| crystal | symmetry | theory | result |
|---|---|---|---|
| monoclinic Sr2TaVO6 | P21/c | r2SCAN+U shifted to the HSE06 gap | refractive index at 589 nm (at 42° from b) 2.17; refractive index at 589 nm (at 43° from a) 2.23; refractive index at 589 nm (nearly perpendicular to the ab plane) 2.26 |
| rhombohedral LuUO4 | R-3m | r2SCAN+U shifted to the HSE06 gap | refractive index at 589 nm (across c) 2.25; refractive index at 589 nm (along c) 2.34 |